Calculated properties

Q: What does HSE give for NbSbO5 [C2/c, #15]?
A: The calculated bandgap energy is 3.83 eV.

Q: What does HSE give for Au3Ga [Imm2, #44]?
A: The calculated bandgap energy is 0.00 eV.

Q: What does HSE give for SrLa2O4 [Fd-3m, #227]?
A: The calculated bandgap energy is 5.14 eV.

Task: estimate the HSE result for CsRbNaSb [P-3m1, #164].
Answer: calculated bandgap energy 0.98 eV

Task: estimate the HSE result for Ir2Te3 [R-3c, #167].
Answer: calculated bandgap energy 0.13 eV

Task: estimate the r²SCAN result for EuOsIrSi2 [I-4m2].
Answer: calculated bandgap energy 0.00 eV

Task: estimate the HSE result for Fr2NaMoBr6 [Fm-3m, #225].
Answer: calculated bandgap energy 3.09 eV

Task: estimate the HSE result for BiScSe3 [R3m, #160].
Answer: calculated bandgap energy 1.62 eV